{"formula": "K2BaPbBi2", "sg": "Pmc21", "xc": "r2SCAN+rVV10", "elastic constant (C11) [GPa]": 31.4, "elastic constant (C12) [GPa]": 11.4, "elastic constant (C13) [GPa]": 22.8, "elastic constant (C22) [GPa]": 37.2, "elastic constant (C23) [GPa]": 13.5, "elastic constant (C33) [GPa]": 31.7}